First-principles data

one Cr atom on free-standing pristine monolayer WSe2 in the 1H phase, under 6% biaxial tension / rev-vdW-DF2 on r2SCAN+rVV10 geometries (remark: not checked against measurements; the top is a crossing of two electronic states) / activation energy for penetration of the sheet from its lowest-energy site: 1.50 eV
one yttrium atom on free-standing monolayer 1H-MoTe2 with oxygen in place of one tellurium of the upper face / RPBE on r2SCAN+rVV10 geometries (remark: not checked against measurements; assumes that the spin changes freely; at its deepest site the atom has taken the place of one Mo, which it pushed off) / activation energy for penetration of the sheet from its lowest-energy site: 2.37 eV